First-principles data

At the r²SCAN level, intermetallic Sc4Zr3TiIn4 (space group C2/m, No. 12) (remark: doubtful: the reference from which the result counts may be unsound) shows an energy of mixing from ScZrIn and ScTiIn in the P63/mmc structure of -13.72 meV/atom.